Simulation summary

With r2SCAN meta-GGA, we obtain for CaAuBi (space group P4/nmm, #129) a density ρ of 9.041 g/cm3, an average nearest-neighbor distance ⟨d$_{NN}$⟩ of 3.031 Å, a lattice parameter a of 4.842 Å, a c-axis length of 6.989 Å and an average Au-site bond length (12 nearest neighbors) of 3.170 Å.

With HSE06 hybrid DFT, we obtain for InBi (space group P4/mmm, #123) (remark: doubtful) a Fermi velocity averaged over the Fermi surface of 9.947 10⁵ m/s.

With MACE-MPA-0 (machine-learned potential), we obtain for Zr$_3$TiS (space group Pm$\bar{3}$m, #221) a polycrystalline longitudinal sound velocity of 5.487 km/s, a polycrystalline shear wave velocity of 2.685 km/s and a θ$_D$ from the mean sound velocity of 318.0 K.

Calculations on LaTa2Si2 (space group I4/mmm) with HSE06 hybrid DFT yield a D(E) averaged from about 0.2 eV below to about 0.2 eV above E$_F$ of 0.235 states/eV per atom.

With optB88-vdW, we obtain for CaYZn$_2$Ga$_2$ (space group P$\bar{3}$m1, #164) (remark: doubtful: it includes the strain energy of another functional's geometry) a ΔE$_f$ of -0.54 eV/atom.

With rVV10, we obtain for CuFePb (space group P4/nmm, #129) an elastic constant C$_{13}$ of 52.35 GPa, an elastic constant C$_{33}$ of 69.31 GPa, an elastic constant C$_{44}$ of 37.69 GPa, a highest spin moment of any atom of 2.519 μB, an orbital part of the moment on the most strongly magnetic element of 0.065 μB and an isotropic Poisson ratio (VRH) of 0.325.

Calculations on GaBi$_5$ (space group C2/c, #15) (P = 6 GPa) with r2SCAN+rVV10 yield an average volume per atom of 27.8 Å3/atom.

With PET-OMAD-S (machine-learned potential), we obtain for LaRu4Sb12 (space group Im-3) (-0.75% uniaxial strain along [001]) an E$_{strained}$ − E$_{unstrained}$ of 0.605 meV/atom and a uniaxial tensile stress (negative in compression) of -1.139 GPa.

Calculations on MgGaBSe$_2$STe (space group P1, #1) with revTPSS yield a computed bandgap energy of 2.26 eV.

With DFT (PBEsol), we obtain for BaRhSbO$_6$ (space group P$\bar{3}$1c, #163) (cell parameters taken from BaRhBiO$_6$) a magnetization M of 0.22 μ_B/atom.

Calculations on Ti$_5$Mo$_4$ (space group P$\bar{3}$m1, #164) ((10$\bar{1}$0)-plane biaxial strain: +2.4%, cell clamped out of plane) with r2SCAN+SOC yield a D(E) averaged from about 0.2 eV below to about 0.2 eV above E$_F$ of 1.130 states/eV per atom.

With DFT-LDA, we obtain for AuSnSb (space group P4/nmm, #129) (remark: doubtful: it includes the strain energy of another functional's geometry) an energy per atom referenced to the F$\bar{4}$3m atomic arrangement of 6.612 meV/atom.

Calculations on Ag7Cu2 (space group I4/mmm) with PET-OMat-S (machine-learned potential) yield an average volume per atom of 16.5 Å3/atom.

Calculations on Ta$_4$TiV$_3$Fe$_4$ (space group P2/m, #10) with OFR2 yield a D(E) averaged from about 0.4 eV below to about 0.4 eV above E$_F$ of 1.089 states/eV per atom.

Calculations on ScZr2In3 (space group Cmmm) (-2.4% biaxial strain in the (010) plane) with r2SCAN meta-GGA yield an average volume per atom of 21.4 Å3/atom.

With revTPSS, we obtain for In5AlN4P2 (space group R3) a D(E) averaged from about 0.4 eV below to about 0.4 eV above E$_F$ of 0.104 states/eV per atom.

With DFT (PBEsol), we obtain for RbAlBiH (space group P3m1, #156) a computed lowest direct band-gap energy E$_{dir}$ of 0.640 eV.

Calculations on Li$_2$Cd$_2$PSb (space group R3m, #160) with r2SCAN meta-GGA yield a Hill-averaged shear modulus G$_H$ of 30.40 GPa, a modulus of elasticity (Hill average) of 75.66 GPa, an elastic constant C$_{11}$ of 88.93 GPa, an elastic constant C$_{12}$ of 30.83 GPa, an elastic constant C$_{13}$ of 26.14 GPa and an elastic constant C$_{33}$ of 100.4 GPa.

With rVV10, we obtain for C$_{24}$H$_{20}$ClNO$_2$Te$_2$ (space group P$\bar{1}$, #2) a computed lowest direct band-gap energy E$_{dir}$ of 0.741 eV.

With HSEsol, we obtain for CdHgS$_2$ (space group P2$_1$/m, #11) a computed lowest direct band-gap energy E$_{dir}$ of 1.374 eV and a hole conductivity effective mass (directional harmonic mean) of 0.353 m0.

Calculations on TaIr$_3$Al$_2$ (space group P4/mmm, #123) (P = 20 GPa) with r2SCAN meta-GGA yield an average volume per atom of 13.3 Å3/atom.

With DFT (PBEsol), we obtain for Zn$_5$CrNi$_2$O$_8$ (space group P4/mmm, #123) a D(E) averaged from about 0.4 eV below to about 0.4 eV above E$_F$ of 0.234 states/eV per atom, a spin polarization ratio near the Fermi energy of -43.15 % and a highest spin moment of any atom of 2.786 μB.

Calculations on C$_9$H$_4$Cl$_3$IO (space group P$\bar{1}$, #2) (P = 3 GPa) with r2SCAN+D3(BJ) yield a distance from chlorine to the furthest atom in its first coordination sphere of 1.723 Å and a ΔV/V$_0$ of -15.05 %.

Calculations on Cs$_2$O (space group R$\bar{3}$m, #166) with TASK yield a computed bandgap energy of 3.39 eV. Experiment gives Cs2O (phase not stated) a band gap of 2.0 eV (film, n-doped surface layer).

With WC, we obtain for Cd2Bi2O7 (space group C2/m) (remark: doubtful: it includes the strain energy of another functional's geometry) a ΔE$_f$ of -0.80 eV/atom.

With DFT (PBEsol), we obtain for K$_2$CdSiS$_4$ (space group I$\bar{4}$2m, #121) (remark: without LO-TO splitting) a top zone-centre optical mode of 518 1/cm.

Calculations on K4CuAgSbBi (space group Cm) with DFT (PBEsol) yield an effective mass of electrons of 0.27 m0.

With r2SCAN meta-GGA, we obtain for AuInO$_2$ (space group P6$_3$/mmc, #194) a ΔE$_f$ of -1.20 eV/atom.

With DFT (PBEsol), we obtain for Zr$_2$RuGe$_2$ (space group P4/mbm, #127) (+1% uniaxial strain parallel to [110]) an average volume per atom of 17.2 Å3/atom.

Calculations on Ta$_6$IrRh (space group Pm$\bar{3}$, #200) with r2SCAN meta-GGA yield a ΔE$_f$ of -0.45 eV/atom.

With CHGNet 0.3.0 (machine-learned potential), we obtain for Ti$_2$PtCuAl$_2$ (space group P$\bar{6}$m2, #187) (-0.8% uniaxial strain parallel to [1$\bar{1}$00]) an E$_{strained}$ − E$_{unstrained}$ of 0.223 meV/atom and a uniaxial tensile stress (negative in compression) of -0.556 GPa.

Calculations on CdAl8 (space group I4/mmm) with SG4 (remark: doubtful) yield a D(E) averaged from about 0.2 eV below to about 0.2 eV above E$_F$ of 0.335 states/eV per atom.